DFT results

1. GeSb2SeTe3, sheet, +1% uniaxial strain along a shortest lattice vector: DFT-PBEsol (remark: doubtful) electron affinity 4.86 eV
2. Bi2S3, free-standing 2D crystal, on the lattice of Bi2Se3: PBE+D3(BJ) electron affinity 5.64 eV
3. InGaSe2, free-standing 2D crystal, +2% biaxial strain in its plane: PBE+D3(BJ) electron affinity 4.13 eV
4. PbSnCl4, sheet, +4% uniaxial strain along a shortest lattice vector, other dimensions held: DFT-PBE electron affinity 4.40 eV
5. ZrSSe, sheet: DFT-r2SCAN (remark: doubtful) electron affinity 5.20 eV
6. MnBi2Te4, free-standing 2D crystal, +1.6% biaxial strain in its plane: DFT-HSE06 electron affinity 3.94 eV
7. HfSn3Se6S2, free-standing 2D crystal, -1.5% biaxial strain in its plane: DFT-PBEsol electron affinity 5.71 eV
8. Hf3ZrSe8, sheet, +2.25% biaxial strain in its plane: DFT-PBE electron affinity 4.98 eV
9. CdZnF4, sheet: LAK electron affinity 4.51 eV
10. CaH4MgO4, free-standing 2D crystal: HSE03 electron affinity 1.16 eV
11. HgZnCl4, free-standing 2D crystal, +3% uniaxial strain in its plane, at right angles to a shortest lattice vector, other dimensions held: DFT-PBE electron affinity 5.09 eV
12. WSSe, free-standing 2D crystal: DFT-PBE (remark: doubtful) electron affinity 4.07 eV